Ca4Si2Se7S (Pm) / r2SCANh (remark: doubtful: it includes the strain energy of another functional's geometry) / ΔH_mix relative to Ca2SiS4 (Ama2) and Ca2SiSe4 (Ama2) -7.294 meV/atom